Crystal	Case	Functional	Remark	Result
amorphous In-Zn oxide (In:Zn = 1:1)	O atom (bonded to 4 In; 3.13 Å from the defect) at an O vacancy (charge 0; the missing O was bonded to 3 In; nearest metals In at 2.0 Å, In at 2.3 Å, In at 2.6 Å, Zn at 3.2 Å and Zn at 3.3 Å)	LAK on r2SCAN geometries	such values missed their lab check; a learned potential made the glass; it may ionize in a larger cell	¹⁷O QCC (C_Q) -2.61 MHz
amorphous In-Ga-Zn-O (In:Ga:Zn = 1:2:1)	O atom (bonded to 2 In, 1 Ga and 1 Zn; 2.95 Å from the defect) at an O vacancy holding one H (charge +1; as H on metal; the missing O was bonded to 1 In, 1 Ga and 1 Zn; nearest metals Zn at 2.0 Å, Ga at 2.0 Å, In at 2.9 Å, Ga at 3.1 Å and Ga at 3.2 Å)	LAK on r2SCAN geometries	such values missed their lab check; a learned potential made the glass	¹⁷O QCC (C_Q) 4.37 MHz
amorphous gallium-zinc oxide (2:1 Ga:Zn)	O atom (bonded to 3 Zn; 3.62 Å from the defect) at interstitial H (charge +1; as a hydroxyl; nearest metals Zn at 2.4 Å, Ga at 2.4 Å, Ga at 2.5 Å, Zn at 2.6 Å and Ga at 2.7 Å)	LAK on r2SCAN geometries	such values missed their lab check; a learned potential made the glass	¹⁷O QCC (C_Q) 4.72 MHz
amorphous In-Ga oxide (In:Ga = 3:1)	O atom (bonded to 3 Ga; 3.08 Å from the defect) at an O vacancy (charge 0; the missing O was bonded to 3 In and 1 Ga; nearest metals In at 1.7 Å, In at 2.0 Å, Ga at 2.4 Å, In at 2.7 Å and In at 3.6 Å)	HSE06 on r2SCAN geometries	such values missed their lab check; a learned potential made the glass	¹⁷O QCC (C_Q) 5.12 MHz
amorphous indium-zinc oxide (1:5 In:Zn)	O atom (bonded to 4 Zn; 3.33 Å from the defect) at an O vacancy (charge +2; the missing O was bonded to 1 In and 3 Zn; nearest metals Zn at 2.2 Å, In at 2.3 Å, Zn at 2.3 Å, Zn at 2.5 Å and Zn at 3.3 Å)	HSE06 on r2SCAN geometries	such values missed their lab check; a learned potential made the glass	¹⁷O QCC (C_Q) 0.67 MHz
amorphous In-Ga-Zn-O (In:Ga:Zn = 3:1:2)	O atom (bonded to 3 In and 1 Zn; 3.94 Å from the defect) at interstitial H (charge +1; as a hydroxyl; nearest metals Zn at 2.4 Å, In at 2.5 Å, Zn at 2.7 Å, In at 2.8 Å and Ga at 2.8 Å)	r2SCAN	such values missed their lab check; a learned potential made the glass	¹⁷O QCC (C_Q) -2.71 MHz; asymmetry parameter η of the electric field gradient tensor 0.58
amorphous indium-gallium oxide (1:5 In:Ga)	O atom (bonded to 3 Ga; 3.00 Å from the defect) at interstitial H (charge +1; as a hydroxyl; nearest metals Ga at 2.4 Å, Ga at 2.5 Å, Ga at 2.6 Å, Ga at 3.0 Å and Ga at 3.4 Å)	HSE06 on r2SCAN geometries	such values missed their lab check; a learned potential made the glass	¹⁷O QCC (C_Q) 4.24 MHz
amorphous In-Ga-Zn-O (In:Ga:Zn = 5:1:3)	O atom (bonded to 2 In, 1 Ga and 1 Zn at 1.92 to 2.20 Å), defect-free, quenched sample 6	LAK on r2SCAN geometries	such values missed their lab check; a learned potential made the glass	¹⁷O QCC (C_Q) -1.71 MHz
amorphous In-Ga-Zn-O (In:Ga:Zn = 4:1:1)	O atom (bonded to 3 In and 1 Ga; 3.92 Å from the defect) at an O vacancy (charge +2; the missing O was bonded to 2 In and 1 Zn; nearest metals Zn at 1.9 Å, In at 1.9 Å, In at 2.3 Å, In at 3.1 Å and In at 3.2 Å)	HSE06 on r2SCAN geometries	such values missed their lab check; a learned potential made the glass	¹⁷O QCC (C_Q) 1.80 MHz
amorphous In-Ga-Zn-O (In:Ga:Zn = 1:3:2)	O atom (bonded to 1 In and 2 Ga; 3.03 Å from the defect) at an O vacancy with one H 2.5 Å away (charge -1; as H on metal; the missing O was bonded to 2 In, 1 Ga and 1 Zn; the metals nearest to the vacant site are In at 1.8 Å, In at 1.9 Å, Ga at 2.3 Å, Zn at 2.5 Å and Zn at 3.7 Å)	HSE06 on r2SCAN geometries	such values missed their lab check; a learned potential made the glass; metals trap two of the electrons, and in HSE06 such forms are almost never as stable as charge +1	¹⁷O QCC (C_Q) 5.88 MHz
amorphous In-Ga-Zn-O (In:Ga:Zn = 3:1:1)	O atom (bonded to 2 In and 1 Ga; 3.43 Å from the defect) at interstitial H (charge -1; as H on metal; nearest metals In at 1.8 Å, In at 2.0 Å, Ga at 3.2 Å, Zn at 3.3 Å and Ga at 3.5 Å)	LAK on r2SCAN geometries	such values missed their lab check; a learned potential made the glass; usually not the lowest form at this charge	¹⁷O QCC (C_Q) 3.36 MHz
amorphous In-Ga-Zn-O (In:Ga:Zn = 3:2:1)	O atom (bonded to 1 In, 1 Ga and 1 Zn; 2.54 Å from the defect) at an O vacancy with one H 2.0 Å away (charge -1; as H on metal; the missing O was bonded to 3 In and 1 Ga; the metals nearest to the vacant site are Ga at 1.8 Å, In at 1.8 Å, In at 2.2 Å, In at 2.4 Å and Ga at 3.8 Å)	r2SCAN	such values missed their lab check; a learned potential made the glass; it may ionize in a larger cell; metals trap two of the electrons, and in HSE06 such forms are almost never as stable as charge +1	¹⁷O QCC (C_Q) 5.30 MHz; asymmetry parameter η of the electric field gradient tensor 0.27
InGaZnO4 quenched into the amorphous state at 3 K ps⁻¹	O atom (neighbours Zn at 1.92 Å (which has 4 O), In at 2.07 Å (4 O), In at 2.12 Å (6 O), Zn at 2.16 Å (3 O); 2.67 Å from the defect) at an O vacancy with one H 2.2 Å away (charge -1; as H on metal; the missing O was bonded to 1 In, 1 Ga and 2 Zn; the metals nearest to the vacant site are Ga at 1.7 Å, Zn at 1.8 Å, Zn at 2.3 Å, In at 2.4 Å and Zn at 2.9 Å)	r2SCAN	such values missed their lab check; a learned potential made the glass; metals trap two of the electrons, and in HSE06 such forms are almost never as stable as charge +1	¹⁷O QCC (C_Q) -2.78 MHz; asymmetry parameter η of the electric field gradient tensor 0.65
amorphous In-Ga-Zn-O (In:Ga:Zn = 2:3:1)	O atom (bonded to 1 In, 2 Ga and 1 Zn; 2.47 Å from the defect) at an O vacancy holding two H (charge +2; as one H on metal and a hydroxyl; the missing O was bonded to 1 In and 2 Ga; nearest metals Ga at 1.8 Å, In at 2.2 Å, Ga at 2.5 Å, Ga at 3.4 Å and Ga at 3.8 Å)	r2SCAN	such values missed their lab check; a learned potential made the glass	¹⁷O QCC (C_Q) 1.37 MHz; asymmetry parameter η of the electric field gradient tensor 0.09
amorphous gallium-zinc oxide (1:5 Ga:Zn)	O atom (bonded to 3 Ga; 2.44 Å from the defect) at an O vacancy holding one H (charge -1; as H on metal; the missing O was bonded to 1 Ga and 3 Zn; nearest metals Ga at 1.6 Å, Zn at 1.8 Å, Zn at 2.1 Å, Zn at 2.7 Å and Ga at 3.2 Å)	LAK on r2SCAN geometries	such values missed their lab check; a learned potential made the glass; metals trap two of the electrons, and in HSE06 such forms are almost never as stable as charge +1	¹⁷O QCC (C_Q) 5.18 MHz
amorphous In-Ga-Zn-O (In:Ga:Zn = 5:1:6)	O atom (bonded to 1 In, 1 Ga and 2 Zn; 2.51 Å from the defect) at interstitial H (charge -1; as H on metal; nearest metals In at 1.8 Å, Ga at 2.2 Å, Zn at 2.6 Å, Zn at 2.7 Å and Ga at 2.9 Å)	r2SCAN	such values missed their lab check; a learned potential made the glass; usually not the lowest form at this charge; the sign means little, as η is near 1	¹⁷O QCC (C_Q) 1.52 MHz; asymmetry parameter η of the electric field gradient tensor 0.90
amorphous Ga-Zn oxide (Ga:Zn = 5:1)	O atom (bonded to 3 Ga at 1.80 to 2.18 Å), defect-free, quenched sample 5	r2SCAN with semicore states	such values missed their lab check; a learned potential made the glass; the sign means little, as η is near 1	¹⁷O QCC (C_Q) 5.06 MHz
amorphous indium-zinc oxide (1:3 In:Zn)	O atom (neighbours Zn at 1.89 Å (which has 3 O), Zn at 2.07 Å (4 O), In at 2.17 Å (6 O), In at 2.26 Å (5 O); 2.56 Å from the defect) at an O vacancy (charge +2; the missing O was bonded to 1 In and 3 Zn; nearest metals Zn at 2.2 Å, Zn at 2.2 Å, In at 2.6 Å, Zn at 2.6 Å and Zn at 3.5 Å)	HSE06 on r2SCAN geometries	such values missed their lab check; a learned potential made the glass	¹⁷O QCC (C_Q) -3.41 MHz; asymmetry parameter η of the electric field gradient tensor 0.42
amorphous indium-gallium oxide (1:1 In:Ga)	O atom (bonded to 2 In and 1 Ga; 4.00 Å from the defect) at interstitial H (charge -1; as a hydroxyl; nearest metals In at 2.5 Å, In at 2.5 Å, In at 2.6 Å, In at 2.8 Å and Ga at 3.0 Å)	r2SCAN	such values missed their lab check; a learned potential made the glass; metals trap two of the electrons, and in HSE06 such forms are almost never as stable as charge +1; includes a lasting rearrangement of the glass	¹⁷O QCC (C_Q) 5.80 MHz; asymmetry parameter η of the electric field gradient tensor 0.25
amorphous indium-zinc oxide (1:2 In:Zn)	O atom (bonded to 3 In and 1 Zn; 3.69 Å from the defect) at interstitial H (charge -1; as a hydroxyl; nearest metals Zn at 2.2 Å, Zn at 2.5 Å, Zn at 2.6 Å, In at 2.8 Å and In at 2.9 Å)	LAK on r2SCAN geometries	such values missed their lab check; a learned potential made the glass; it may ionize in a larger cell; metals trap two of the electrons, and in HSE06 such forms are almost never as stable as charge +1	¹⁷O QCC (C_Q) 3.39 MHz
amorphous In-Ga-Zn oxide (In:Ga:Zn = 1:3:6)	O atom (bonded to 4 Zn at 1.93 to 2.00 Å), defect-free, quenched sample 6	r2SCAN with semicore states	such values missed their lab check; a learned potential made the glass	¹⁷O QCC (C_Q) -2.67 MHz
amorphous In-Ga-Zn-O (In:Ga:Zn = 2:1:3)	O atom (bonded to 1 Ga and 3 Zn; 3.93 Å from the defect) at interstitial H (charge +1; as a hydroxyl; nearest metals Zn at 2.6 Å, Ga at 2.8 Å, In at 2.8 Å, In at 2.8 Å and Ga at 2.9 Å)	LAK on r2SCAN geometries	such values missed their lab check; a learned potential made the glass; includes a lasting rearrangement of the glass	¹⁷O QCC (C_Q) 2.33 MHz
amorphous gallium-zinc oxide (1:2 Ga:Zn)	O atom (bonded to 1 Ga and 3 Zn; 3.75 Å from the defect) at an O vacancy (charge 0; the missing O was bonded to 1 Ga and 2 Zn; nearest metals Ga at 1.5 Å, Zn at 1.5 Å, Zn at 2.1 Å, Ga at 3.2 Å and Zn at 3.4 Å)	r2SCAN	such values missed their lab check; a learned potential made the glass	¹⁷O QCC (C_Q) 2.27 MHz; asymmetry parameter η of the electric field gradient tensor 0.86
amorphous In-Ga-Zn oxide (In:Ga:Zn = 2:1:2)	O atom (bonded to 3 In and 1 Zn; 2.45 Å from the defect) at an O vacancy with one H 2.1 Å away (charge -1; as H on metal; the missing O was bonded to 3 In and 1 Zn; the metals nearest to the vacant site are Zn at 1.7 Å, In at 1.7 Å, In at 2.1 Å, In at 2.6 Å and Zn at 3.6 Å)	r2SCAN	such values missed their lab check; a learned potential made the glass; it may ionize in a larger cell; metals trap two of the electrons, and in HSE06 such forms are almost never as stable as charge +1	¹⁷O QCC (C_Q) -2.28 MHz; asymmetry parameter η of the electric field gradient tensor 0.25
amorphous In-Ga-Zn-O (In:Ga:Zn = 1:4:1)	O atom (bonded to 1 In and 2 Ga; 3.53 Å from the defect) at an O vacancy (charge +2; the missing O was bonded to 1 In and 2 Ga; nearest metals Ga at 2.1 Å, In at 2.1 Å, Ga at 2.6 Å, Ga at 3.0 Å and In at 3.5 Å)	HSE06 on r2SCAN geometries	such values missed their lab check; a learned potential made the glass	¹⁷O QCC (C_Q) 5.58 MHz
amorphous-phase In2O3	O atom (bonded to 4 In at 2.14 to 2.48 Å), defect-free, quenched sample 7	LAK on r2SCAN geometries	such values missed their lab check; a learned potential made the glass	¹⁷O QCC (C_Q) 4.98 MHz
amorphous Ga-Zn oxide (Ga:Zn = 1:1)	O atom (bonded to 1 Ga and 3 Zn; 3.04 Å from the defect) at an O vacancy (charge 0; the missing O was bonded to 2 Ga and 1 Zn; nearest metals Ga at 1.5 Å, Ga at 1.7 Å, Zn at 2.5 Å, Ga at 3.5 Å and Ga at 3.8 Å)	HSE06 on r2SCAN geometries	such values missed their lab check; a learned potential made the glass	¹⁷O QCC (C_Q) 2.27 MHz
amorphous indium-zinc oxide (2:1 In:Zn)	O atom (bonded to 4 In at 2.08 to 2.29 Å), defect-free, quenched sample 3	LAK on r2SCAN geometries	such values missed their lab check; a learned potential made the glass	¹⁷O QCC (C_Q) 2.44 MHz
amorphous-phase Ga2O3	O atom (bonded to 3 Ga at 1.90 to 1.92 Å), defect-free, quenched sample 8	LAK on r2SCAN geometries	such values missed their lab check; a learned potential made the glass	¹⁷O QCC (C_Q) 5.76 MHz
amorphous indium-gallium oxide (2:1 In:Ga)	O atom (bonded to 3 In; 3.11 Å from the defect) at an O vacancy holding two H (charge +2; as one H on metal and a hydroxyl; the missing O was bonded to 2 In and 1 Ga; nearest metals Ga at 1.9 Å, In at 2.2 Å, In at 2.2 Å, In at 3.4 Å and In at 3.7 Å)	HSE06 on r2SCAN geometries	such values missed their lab check; a learned potential made the glass	¹⁷O QCC (C_Q) 3.51 MHz
amorphous In-Ga-Zn-O (In:Ga:Zn = 1:1:2)	O atom (bonded to 1 Ga and 2 Zn at 1.80 to 1.99 Å), defect-free, quenched sample 8	LAK on r2SCAN geometries	such values missed their lab check; a learned potential made the glass	¹⁷O QCC (C_Q) -3.52 MHz